Simulation summary

Calculations on the aqueous cleavage of the Si-O bond of Si(OH)3-OB(OH)3⁻ (a cluster model of borosilicate glass) by H2F3⁻ (3 further explicit waters, etchant at 1 mol/L, associative path) with r²SCAN-D4/SMD//B3LYP-D4 (remark: this method missed its lab check; continuum solvation is poor at so high a charge) yield a Gibbs energy of the reactant complex relative to the separated reactants (25 °C) of -16.9 kJ/mol, a Gibbs energy of the first transition state relative to the separated reactants (Si-F forms, 25 °C) of 30.6 kJ/mol, a Gibbs energy of the first intermediate relative to the separated reactants (adduct, 25 °C) of 25.2 kJ/mol, a Gibbs energy of the second transition state relative to the separated reactants (H transfer, 25 °C) of 20.4 kJ/mol, a Gibbs energy of the second intermediate relative to the separated reactants (adduct, 25 °C) of 4.1 kJ/mol and a Gibbs energy of the third transition state relative to the separated reactants (Si-O breaks, 25 °C) of 7.9 kJ/mol.

Calculations on Si(OH)3–CH3 + OH⁻(aq) (Si–C cleavage, low-k SiCOH cluster model) (without additional explicit water molecules, etchant 1 mol L⁻¹, associative route) with ωB97M-V/SMD//B3LYP-D4 (remark: this method missed its lab check; with so few waters the separated reactants lie too high, so the etchant seems too reactive) yield a Gibbs energy of the reactant complex relative to the separated reactants (25 °C) of -42.1 kJ/mol, a Gibbs energy of the first transition state relative to the separated reactants (Si-O forms, 25 °C) of 13.9 kJ/mol, a Gibbs energy of the intermediate relative to the separated reactants (adduct, 25 °C) of -10.2 kJ/mol, a Gibbs energy of the second transition state relative to the separated reactants (Si-C breaks and H transfer, 25 °C) of 69.2 kJ/mol and a Gibbs energy of the product complex relative to the separated reactants (25 °C) of -127.0 kJ/mol.

Calculations on the H2F3⁻ pathway for Si–O cleavage of the SiO_xN_y model cluster Si(NH2)(OH)2-OSiH3 in water (1 M etchant, 3 more waters treated explicitly, associative channel) with ωB97M-V/SMD//B3LYP-D4 (remark: this method missed its lab check) yield a Gibbs energy of the reactant complex relative to the separated reactants (25 °C) of 0.8 kJ/mol, a Gibbs energy of the first transition state relative to the separated reactants (Si-F forms, 25 °C) of 21.5 kJ/mol, a Gibbs energy of the first intermediate relative to the separated reactants (adduct, 25 °C) of -44.4 kJ/mol, a Gibbs energy of the second transition state relative to the separated reactants (Si-F forms and H transfer, 25 °C) of -4.5 kJ/mol, a Gibbs energy of the second intermediate relative to the separated reactants (adduct, 25 °C) of -29.8 kJ/mol and a Gibbs energy of the third transition state relative to the separated reactants (H transfer, 25 °C) of -23.2 kJ/mol.

With ωB97M-V/C-PCM//B3LYP-D4, we obtain for the aqueous cleavage of the Si-O bond of Si(CH3)(OH)2-OSi(OH)3 (a cluster model of a low-k organosilicate) by water (helped by NH3) (3 further explicit waters, etchant at 1 mol/L, associative path) (remark: this method missed its lab check) a Gibbs energy of the reactant complex relative to the separated reactants (25 °C) of 13.3 kJ/mol, a Gibbs energy of the first transition state relative to the separated reactants (Si-O forms, 25 °C) of 68.2 kJ/mol, a Gibbs energy of the intermediate relative to the separated reactants (adduct, 25 °C) of 63.2 kJ/mol, a Gibbs energy of the second transition state relative to the separated reactants (Si-O breaks, 25 °C) of 79.2 kJ/mol and a Gibbs energy of the product complex relative to the separated reactants (25 °C) of 32.1 kJ/mol.

With r²SCAN-D4/SMD//B3LYP-D4, we obtain for the silicon nitride wet-etch step in which aqueous F⁻ with NH4⁺ breaks the Si-N bond of the model cluster Si(NHSiH3)(NH2)2-NH2 (associative mechanism, 3 additional explicit waters, preformed etchant complex at 1 mol/L) (remark: this method missed its lab check) a Gibbs energy of the reactant complex relative to the separated reactants (25 °C) of 21.5 kJ/mol, a Gibbs energy of the first transition state relative to the separated reactants (Si-F forms, 25 °C) of 36.3 kJ/mol, a Gibbs energy of the intermediate relative to the separated reactants (adduct, 25 °C) of -21.4 kJ/mol, a Gibbs energy of the second transition state relative to the separated reactants (Si-N breaks, 25 °C) of 3.8 kJ/mol and a Gibbs energy of the product complex relative to the separated reactants (25 °C) of -64.3 kJ/mol.

Calculations on Si-Ge bond oxidation in an aqueous medium with H2SO5 as the oxidizing agent (SiGe represented by a SiH(GeH3)2-GeH3 cluster) (microsolvated by 3 additional waters, 1 M etchant with its components preassociated, oxidation in a single step) with ωB97M-V/C-PCM//B3LYP-D4 (remark: this method missed its lab check) yield a Gibbs energy of the reactant complex relative to the separated reactants (25 °C) of 38.2 kJ/mol, a Gibbs energy of the transition state relative to the separated reactants (Si-O forms, Ge-O forms, Si-Ge breaks, O-O breaks and 2 H transfers, 25 °C) of 163.6 kJ/mol and a Gibbs energy of the product complex relative to the separated reactants (25 °C) of -378.0 kJ/mol.

With r²SCAN-D4/SMD//B3LYP-D4, we obtain for the aqueous cleavage of the In-O bond of In(OH)2(H2O)-OGa(OH)2(H2O) (a cluster model of an oxide of In, Ga, Zn or Sn, such as IGZO or ITO) by oxalic acid (3 additional explicit H₂O, etchant at 1 mol L⁻¹, path starting with binding of the new group at the metal center) (remark: this method missed its lab check; includes the metal's uptake of water; the metal may hold too few waters; forms with a further bridge, which can be much lower, were left out) a Gibbs energy of the reactant complex relative to the separated reactants (25 °C) of -79.9 kJ/mol, a Gibbs energy of the first transition state relative to the separated reactants (In-O forms and H transfer, 25 °C) of -26.9 kJ/mol, a Gibbs energy of the first intermediate relative to the separated reactants (with the bond whole and a new group other than water on the metal, 25 °C) of -106.0 kJ/mol, a Gibbs energy of the second transition state relative to the separated reactants (In-O forms, 25 °C) of -68.0 kJ/mol and a Gibbs energy of the third transition state relative to the separated reactants (In-O breaks, 25 °C) of -70.5 kJ/mol.

Calculations on the aqueous cleavage of the Si-P bond of SiF3-PH2 (a cluster model of phosphorus-doped silicon) by HF (1 M etchant, 3 more waters treated explicitly, associative channel) with PBE0-D3(BJ)/SMD//B3LYP-D4 (remark: this method missed its lab check) yield a Gibbs energy of the reactant complex relative to the separated reactants (25 °C) of 37.2 kJ/mol, a Gibbs energy of the first transition state relative to the separated reactants (Si-F forms and 2 H transfers, 25 °C) of 38.0 kJ/mol, a Gibbs energy of the first intermediate relative to the separated reactants (adduct, 25 °C) of 6.4 kJ/mol, a Gibbs energy of the second transition state relative to the separated reactants (2 H transfers, 25 °C) of 28.7 kJ/mol, a Gibbs energy of the second intermediate relative to the separated reactants (adduct, 25 °C) of -13.3 kJ/mol and a Gibbs energy of the third transition state relative to the separated reactants (Si-O forms, 25 °C) of -2.3 kJ/mol.

With ωB97M-V/C-PCM//B3LYP-D4, we obtain for the oxidative reaction of H2O2 with the Si–H bond of Si(GeH3)(SiH3)2–H (a molecular model of SiGe) in aqueous medium (with 3 extra water molecules treated explicitly, 1 mol L⁻¹ etchant, oxidation via a multistep mechanism) (remark: this method missed its lab check) a Gibbs energy of the reactant complex relative to the separated reactants (25 °C) of 41.2 kJ/mol, a Gibbs energy of the intermediate relative to the separated reactants (adduct, 25 °C) of 110.3 kJ/mol, a Gibbs energy of the second transition state relative to the separated reactants (H-O forms, Si-H breaks and O-O breaks, 25 °C) of 145.4 kJ/mol and a Gibbs energy of the product complex relative to the separated reactants (25 °C) of -375.1 kJ/mol.

Calculations on the aqueous-phase reaction of HF2⁻ with SiH2(SiH3)-SiH3 (Si cluster model) that breaks the Si-Si bond (1 explicit waters beyond the reactants, c(etchant) = 1 mol/L, associative) with PBE0-D3(BJ)/SMD//B3LYP-D4 (remark: this method missed its lab check; with so few waters the separated reactants lie too high, so the etchant seems too reactive) yield a Gibbs energy of the reactant complex relative to the separated reactants (25 °C) of 35.2 kJ/mol, a Gibbs energy of the first transition state relative to the separated reactants (Si-F forms, 25 °C) of 70.9 kJ/mol, a Gibbs energy of the intermediate relative to the separated reactants (adduct, 25 °C) of 67.0 kJ/mol, a Gibbs energy of the second transition state relative to the separated reactants (Si-Si breaks and 2 H transfers, 25 °C) of 115.1 kJ/mol and a Gibbs energy of the product complex relative to the separated reactants (25 °C) of -37.2 kJ/mol.

Calculations on rupture of the Si–O bond of Si(OSiH3)3-OH (a molecular model of SiO2) on water attack assisted by 1,2-diaminoethane in aqueous medium (1 M etchant, 3 more waters treated explicitly, associative channel) with PBE0-D3(BJ)/SMD//B3LYP-D4 (remark: this method missed its lab check) yield a Gibbs energy of the reactant complex relative to the separated reactants (25 °C) of -14.1 kJ/mol, a Gibbs energy of the first transition state relative to the separated reactants (Si-O forms and H transfer, 25 °C) of 47.9 kJ/mol, a Gibbs energy of the first intermediate relative to the separated reactants (adduct, 25 °C) of 39.6 kJ/mol, a Gibbs energy of the second intermediate relative to the separated reactants (adduct, 25 °C) of 22.8 kJ/mol, a Gibbs energy of the third transition state relative to the separated reactants (H transfer, 25 °C) of 42.7 kJ/mol and a Gibbs energy of the third intermediate relative to the separated reactants (adduct, 25 °C) of 39.2 kJ/mol.

Calculations on F⁻-mediated splitting of HfF3-OHf(OH)3 (HfO2 model cluster) at its Hf–O bond under aqueous conditions (3 additional explicit H₂O, etchant at 1 mol L⁻¹, path starting with binding of the new group at the metal center) with PBE0-D3(BJ)/SMD//B3LYP-D4 (remark: this method missed its lab check; includes the metal's uptake of water; the metal may hold too few waters; forms with a further bridge, which can be much lower, were left out) yield a Gibbs energy of the reactant complex relative to the separated reactants (25 °C) of -77.5 kJ/mol, a Gibbs energy of the first transition state relative to the separated reactants (Hf-F forms, 25 °C) of -52.6 kJ/mol, a Gibbs energy of the intermediate relative to the separated reactants (with the bond whole and a new group other than water on the metal, 25 °C) of -135.4 kJ/mol, a Gibbs energy of the second transition state relative to the separated reactants (Hf-O breaks, 25 °C) of -69.6 kJ/mol and a Gibbs energy of the product complex relative to the separated reactants (25 °C) of -100.5 kJ/mol.

Calculations on Si–Ge bond oxidation in Si(GeH3)(OH)2-GeH3 (SiGe model cluster) by aqueous HO2⁻ (with 2 extra water molecules treated explicitly, 1 mol L⁻¹ etchant, oxidation via a multistep mechanism) with PBE0-D3(BJ)/SMD//B3LYP-D4 (remark: this method missed its lab check) yield a Gibbs energy of the reactant complex relative to the separated reactants (25 °C) of -10.0 kJ/mol, a Gibbs energy of the intermediate relative to the separated reactants (adduct, 25 °C) of -2.1 kJ/mol, a Gibbs energy of the second transition state relative to the separated reactants (Ge-O forms, Si-Ge breaks, O-O breaks and H transfer, 25 °C) of 7.0 kJ/mol and a Gibbs energy of the product complex relative to the separated reactants (25 °C) of -455.7 kJ/mol.

Calculations on cleavage of Si-C in Si(OH)2F-CH2SiH3 by 2 HF (aq), cluster model of SiC or SiCO (associative mechanism, 3 additional explicit waters, preformed etchant complex at 1 mol/L) with LC-ωPBE-D3(BJ)/SMD//B3LYP-D4 (remark: this method missed its lab check) yield a Gibbs energy of the reactant complex relative to the separated reactants (25 °C) of 23.7 kJ/mol, a Gibbs energy of the first transition state relative to the separated reactants (Si-F forms, 25 °C) of 59.1 kJ/mol, a Gibbs energy of the first intermediate relative to the separated reactants (adduct, 25 °C) of 35.9 kJ/mol, a Gibbs energy of the second transition state relative to the separated reactants (Si-F forms and 3 H transfers, 25 °C) of 106.5 kJ/mol, a Gibbs energy of the second intermediate relative to the separated reactants (adduct, 25 °C) of 30.1 kJ/mol and a Gibbs energy of the third transition state relative to the separated reactants (Si-C breaks and H transfer, 25 °C) of 144.7 kJ/mol.

Calculations on the aqueous cleavage of the Ga-O bond of Ga(OH)F(H2O)-OGa(OH)2(H2O) (a cluster model of Ga2O3) by acid hydrolysis with H3O⁺ (3 further explicit waters, etchant at 1 mol/L, hydrolysis) with ωB97M-V/C-PCM//B3LYP-D4 (remark: this method missed its lab check; includes the metal's uptake of water; the metal may hold too few waters; forms with a further bridge, which can be much lower, were left out) yield a Gibbs energy of the reactant complex relative to the separated reactants (25 °C) of -50.0 kJ/mol, a Gibbs energy of the transition state relative to the separated reactants (Ga-O breaks, 25 °C) of 16.3 kJ/mol and a Gibbs energy of the product complex relative to the separated reactants (25 °C) of -37.1 kJ/mol.

With DLPNO-CCSD(T)/CBS//B3LYP-D4 plus ωB97M-V/SMD solvation, we obtain for the aqueous Si(OH)3-F + OH⁻ reaction (Si-F bond broken) (without additional explicit water molecules, etchant 1 mol L⁻¹, associative route) (remark: this method missed its lab check; with so few waters the separated reactants lie too high, so the etchant seems too reactive) a Gibbs energy of the reactant complex relative to the separated reactants (25 °C) of -67.4 kJ/mol, a Gibbs energy of the first transition state relative to the separated reactants (Si-O forms and H transfer, 25 °C) of -8.2 kJ/mol, a Gibbs energy of the intermediate relative to the separated reactants (adduct, 25 °C) of -71.0 kJ/mol, a Gibbs energy of the second transition state relative to the separated reactants (Si-F breaks, 25 °C) of -43.0 kJ/mol and a Gibbs energy of the product complex relative to the separated reactants (25 °C) of -58.6 kJ/mol.

Calculations on the cleavage of the Si–N bond in the cluster model Si(OSiH3)(NH2)2–NHSiH3 of silicon oxynitride by two HF in water (associative mechanism, 3 additional explicit waters, preformed etchant complex at 1 mol/L) with ωB97M-V/C-PCM//B3LYP-D4 (remark: this method missed its lab check) yield a Gibbs energy of the reactant complex relative to the separated reactants (25 °C) of 4.3 kJ/mol, a Gibbs energy of the first transition state relative to the separated reactants (Si-F forms, 25 °C) of 12.1 kJ/mol, a Gibbs energy of the first intermediate relative to the separated reactants (adduct, 25 °C) of -37.2 kJ/mol, a Gibbs energy of the second transition state relative to the separated reactants (2 H transfers, 25 °C) of -30.5 kJ/mol, a Gibbs energy of the second intermediate relative to the separated reactants (adduct, 25 °C) of -57.3 kJ/mol and a Gibbs energy of the third transition state relative to the separated reactants (Si-O forms, 25 °C) of -30.7 kJ/mol.

With r²SCAN-D4/SMD//B3LYP-D4, we obtain for the OH⁻ + N(CH3)4⁺ cleavage of Si(OH)3-H at its Si-H bond in water (associative mechanism, 3 additional explicit waters, preformed etchant complex at 1 mol/L) (remark: this method missed its lab check) a Gibbs energy of the reactant complex relative to the separated reactants (25 °C) of -25.7 kJ/mol, a Gibbs energy of the first transition state relative to the separated reactants (Si-O forms, 25 °C) of 25.6 kJ/mol, a Gibbs energy of the intermediate relative to the separated reactants (adduct, 25 °C) of 5.7 kJ/mol, a Gibbs energy of the second transition state relative to the separated reactants (Si-H breaks and H transfer, 25 °C) of 29.2 kJ/mol and a Gibbs energy of the product complex relative to the separated reactants (25 °C) of -104.7 kJ/mol.

Calculations on Si nitride Si-N bond cleavage by OH⁻ (SiF3-NHSiH3 cluster, aqueous phase) (1 M etchant, 4 more waters treated explicitly, associative channel) with DLPNO-CCSD(T)/CBS//B3LYP-D4 plus ωB97M-V/SMD solvation (remark: this method missed its lab check) yield a Gibbs energy of the reactant complex relative to the separated reactants (25 °C) of 7.7 kJ/mol, a Gibbs energy of the first intermediate relative to the separated reactants (adduct, 25 °C) of -67.5 kJ/mol, a Gibbs energy of the second transition state relative to the separated reactants (H transfer, 25 °C) of -8.2 kJ/mol, a Gibbs energy of the second intermediate relative to the separated reactants (adduct, 25 °C) of -14.3 kJ/mol, a Gibbs energy of the third intermediate relative to the separated reactants (adduct, 25 °C) of -33.3 kJ/mol and a Gibbs energy of the product complex relative to the separated reactants (25 °C) of -92.3 kJ/mol.

Calculations on the aqueous cleavage of the Si-H bond of Si(OH)-H on an edge of a ten-atom cage cut from silicon and capped with H, as on a (100) face (a cluster model of silicon) by HF with H3O⁺ (associative mechanism, 3 additional explicit waters, preformed etchant complex at 1 mol/L) with ωB97M-V/C-PCM//B3LYP-D4 (remark: this method missed its lab check) yield a Gibbs energy of the reactant complex relative to the separated reactants (25 °C) of 25.0 kJ/mol, a Gibbs energy of the first transition state relative to the separated reactants (Si-F forms and H transfer, 25 °C) of 41.8 kJ/mol, a Gibbs energy of the intermediate relative to the separated reactants (adduct, 25 °C) of 47.3 kJ/mol, a Gibbs energy of the second transition state relative to the separated reactants (Si-H breaks and 2 H transfers, 25 °C) of 87.6 kJ/mol and a Gibbs energy of the product complex relative to the separated reactants (25 °C) of -70.1 kJ/mol.

Calculations on Si–O bond cleavage in Si(OSiH3)2(OH)-OH (SiO2 cluster model) by two HF molecules in aqueous solution (associative mechanism, 3 additional explicit waters, preformed etchant complex at 1 mol/L) with r²SCAN-D4/SMD//B3LYP-D4 (remark: this method missed its lab check) yield a Gibbs energy of the reactant complex relative to the separated reactants (25 °C) of 18.2 kJ/mol, a Gibbs energy of the first transition state relative to the separated reactants (Si-F forms and H transfer, 25 °C) of 54.9 kJ/mol, a Gibbs energy of the first intermediate relative to the separated reactants (adduct, 25 °C) of 36.6 kJ/mol, a Gibbs energy of the second intermediate relative to the separated reactants (adduct, 25 °C) of 25.3 kJ/mol, a Gibbs energy of the third transition state relative to the separated reactants (Si-O breaks, 25 °C) of 35.9 kJ/mol and a Gibbs energy of the product complex relative to the separated reactants (25 °C) of 1.8 kJ/mol.

Calculations on the aqueous cleavage of the Si-Si bond of SiH(OSiH3)2-SiH3 (a cluster model of silicon's native oxide) by HF with H3O⁺ (associative mechanism, 3 additional explicit waters, preformed etchant complex at 1 mol/L) with LC-ωPBE-D3(BJ)/SMD//B3LYP-D4 (remark: this method missed its lab check) yield a Gibbs energy of the reactant complex relative to the separated reactants (25 °C) of 37.6 kJ/mol, a Gibbs energy of the first transition state relative to the separated reactants (Si-F forms and 2 H transfers, 25 °C) of 67.8 kJ/mol, a Gibbs energy of the intermediate relative to the separated reactants (adduct, 25 °C) of 62.9 kJ/mol, a Gibbs energy of the second transition state relative to the separated reactants (Si-Si breaks and H transfer, 25 °C) of 134.1 kJ/mol and a Gibbs energy of the product complex relative to the separated reactants (25 °C) of -95.2 kJ/mol.

Calculations on the aqueous cleavage of the Zr-O bond of Zr(OSiH3)2(OH)-OSiH3 (a cluster model of a silicate of Zr) by water (3 further explicit waters, in pure water, hydrolysis) with r²SCAN-D4/SMD//B3LYP-D4 (remark: this method missed its lab check; includes the metal's uptake of water; the metal may hold too few waters; forms with a further bridge, which can be much lower, were left out) yield a Gibbs energy of the reactant complex relative to the separated reactants (25 °C) of -28.4 kJ/mol, a Gibbs energy of the transition state relative to the separated reactants (Zr-O breaks, 25 °C) of 20.1 kJ/mol and a Gibbs energy of the product complex relative to the separated reactants (25 °C) of -13.7 kJ/mol.

With r²SCAN-D4/SMD//B3LYP-D4, we obtain for H3PO4-mediated hydrolytic cleavage of the Si–Si bond of the silicon model cluster SiH(SiH3)F-SiH3 in water (1 M etchant, 3 more waters treated explicitly, associative channel) (remark: this method missed its lab check) a Gibbs energy of the reactant complex relative to the separated reactants (25 °C) of 13.7 kJ/mol, a Gibbs energy of the first transition state relative to the separated reactants (Si-O forms and H transfer, 25 °C) of 68.3 kJ/mol, a Gibbs energy of the first intermediate relative to the separated reactants (adduct, 25 °C) of 60.0 kJ/mol, a Gibbs energy of the second transition state relative to the separated reactants (Si-Si breaks, 25 °C) of 99.3 kJ/mol, a Gibbs energy of the second intermediate relative to the separated reactants (with the bond broken and a new group on the center, 25 °C) of 93.7 kJ/mol and a Gibbs energy of the product complex relative to the separated reactants (25 °C) of -68.6 kJ/mol.

Calculations on the aqueous-phase reaction of OH⁻ with Si(OH)3-SiH2SiH3 (Si cluster model) that breaks the Si-Si bond (1 M etchant, 3 more waters treated explicitly, associative channel) with ωB97M-V/SMD//B3LYP-D4 (remark: this method missed its lab check) yield a Gibbs energy of the reactant complex relative to the separated reactants (25 °C) of -16.4 kJ/mol, a Gibbs energy of the first transition state relative to the separated reactants (Si-O forms, 25 °C) of 30.2 kJ/mol, a Gibbs energy of the first intermediate relative to the separated reactants (adduct, 25 °C) of 3.2 kJ/mol, a Gibbs energy of the second transition state relative to the separated reactants (Si-Si breaks, 25 °C) of 10.9 kJ/mol, a Gibbs energy of the second intermediate relative to the separated reactants (with the bond broken and a new group on the center, 25 °C) of -35.5 kJ/mol and a Gibbs energy of the third transition state relative to the separated reactants (H transfer, 25 °C) of -23.6 kJ/mol.

With r²SCAN-D4/SMD//B3LYP-D4, we obtain for the oxidation of the Si–H bond in the silicon cluster model SiH(SiH3)2–H by aqueous H2O2 (single-step oxidation, etchant concentration 1 mol L⁻¹, no added explicit H2O) (remark: this method missed its lab check) a Gibbs energy of the reactant complex relative to the separated reactants (25 °C) of 24.6 kJ/mol, a Gibbs energy of the transition state relative to the separated reactants (Si-O forms, H-O forms, Si-H breaks and O-O breaks, 25 °C) of 149.8 kJ/mol and a Gibbs energy of the product complex relative to the separated reactants (25 °C) of -393.1 kJ/mol.

With r²SCAN-D4/SMD//B3LYP-D4, we obtain for H3PO4-mediated Si–N bond cleavage in the SiF3-NHSiH3 cluster model of SiN_x in water (1 M etchant, 6 more waters treated explicitly, associative channel) (remark: this method missed its lab check) a Gibbs energy of the reactant complex relative to the separated reactants (25 °C) of 24.6 kJ/mol, a Gibbs energy of the first transition state relative to the separated reactants (Si-O forms, 25 °C) of 31.2 kJ/mol, a Gibbs energy of the first intermediate relative to the separated reactants (adduct, 25 °C) of 8.0 kJ/mol, a Gibbs energy of the second transition state relative to the separated reactants (H transfer, 25 °C) of 14.3 kJ/mol, a Gibbs energy of the second intermediate relative to the separated reactants (adduct, 25 °C) of -3.0 kJ/mol and a Gibbs energy of the third transition state relative to the separated reactants (Si-O forms, 25 °C) of 14.6 kJ/mol.

With PBE0-D3(BJ)/SMD//B3LYP-D4, we obtain for the aqueous cleavage of the Si-H bond of SiH2(OH)-H by water (3 further explicit waters, in pure water, associative path) (remark: this method missed its lab check) a Gibbs energy of the reactant complex relative to the separated reactants (25 °C) of 7.0 kJ/mol, a Gibbs energy of the intermediate relative to the separated reactants (adduct, 25 °C) of 85.8 kJ/mol, a Gibbs energy of the second transition state relative to the separated reactants (Si-H breaks and H transfer, 25 °C) of 94.5 kJ/mol and a Gibbs energy of the product complex relative to the separated reactants (25 °C) of -68.3 kJ/mol.

With r²SCAN-D4/SMD//B3LYP-D4, we obtain for Si–Si bond cleavage in the silicon cluster model SiH3-SiH3 by OH⁻ in aqueous solution (1 M etchant, 4 more waters treated explicitly, associative channel) (remark: this method missed its lab check) a Gibbs energy of the reactant complex relative to the separated reactants (25 °C) of 28.9 kJ/mol, a Gibbs energy of the first transition state relative to the separated reactants (Si-O forms, 25 °C) of 44.3 kJ/mol, a Gibbs energy of the first intermediate relative to the separated reactants (adduct, 25 °C) of 36.1 kJ/mol, a Gibbs energy of the second transition state relative to the separated reactants (Si-Si breaks, 25 °C) of 50.4 kJ/mol, a Gibbs energy of the second intermediate relative to the separated reactants (with the bond broken and a new group on the center, 25 °C) of 30.0 kJ/mol and a Gibbs energy of the third transition state relative to the separated reactants (H transfer, 25 °C) of 23.4 kJ/mol.

With LC-ωPBE-D3(BJ)/SMD//B3LYP-D4, we obtain for cleavage of the SiHF-Si back bond (the Si-Si bond) by aqueous HF2⁻ and NH4⁺ on an edge of a ten-atom Si cluster capped with H, representing a Si(100) face (associative mechanism, 3 additional explicit waters, preformed etchant complex at 1 mol/L) (remark: this method missed its lab check) a Gibbs energy of the reactant complex relative to the separated reactants (25 °C) of 21.7 kJ/mol, a Gibbs energy of the first transition state relative to the separated reactants (Si-F forms and H transfer, 25 °C) of 30.1 kJ/mol, a Gibbs energy of the first intermediate relative to the separated reactants (adduct, 25 °C) of 14.6 kJ/mol, a Gibbs energy of the second intermediate relative to the separated reactants (with the bond broken and a new group on the center, 25 °C) of 80.3 kJ/mol, a Gibbs energy of the third transition state relative to the separated reactants (Si-O forms and H transfer, 25 °C) of 78.7 kJ/mol and a Gibbs energy of the product complex relative to the separated reactants (25 °C) of -74.5 kJ/mol.

With ωB97M-V/C-PCM//B3LYP-D4, we obtain for Ge(OH)3-OSiH3 + H2O (aqueous Ge–O cleavage, SiGe oxide cluster model) (associative mechanism, in pure water, 2 extra water molecules treated explicitly) (remark: this method missed its lab check) a Gibbs energy of the reactant complex relative to the separated reactants (25 °C) of 13.9 kJ/mol, a Gibbs energy of the first intermediate relative to the separated reactants (adduct, 25 °C) of 26.7 kJ/mol, a Gibbs energy of the second intermediate relative to the separated reactants (adduct, 25 °C) of 64.1 kJ/mol, a Gibbs energy of the third transition state relative to the separated reactants (2 H transfers, 25 °C) of 69.5 kJ/mol, a Gibbs energy of the third intermediate relative to the separated reactants (adduct, 25 °C) of 41.5 kJ/mol and a Gibbs energy of the product complex relative to the separated reactants (25 °C) of 26.5 kJ/mol.

Calculations on the aqueous cleavage of the Si-O bond of Si(OH)2-O in the ring Si(OH)2O(SiH2O)3 (a cluster model of SiO2) by H3PO4 with H3O⁺ (3 further explicit waters, etchant at 1 mol/L, its parts already together, associative path) with ωB97M-V/C-PCM//B3LYP-D4 (remark: this method missed its lab check) yield a Gibbs energy of the reactant complex relative to the separated reactants (25 °C) of 41.2 kJ/mol, a Gibbs energy of the first transition state relative to the separated reactants (Si-O forms and H transfer, 25 °C) of 72.7 kJ/mol, a Gibbs energy of the first intermediate relative to the separated reactants (adduct, 25 °C) of 57.3 kJ/mol, a Gibbs energy of the second intermediate relative to the separated reactants (adduct, 25 °C) of 66.4 kJ/mol, a Gibbs energy of the third transition state relative to the separated reactants (Si-O breaks and 2 H transfers, 25 °C) of 74.8 kJ/mol and a Gibbs energy of the product complex relative to the separated reactants (25 °C) of 46.2 kJ/mol.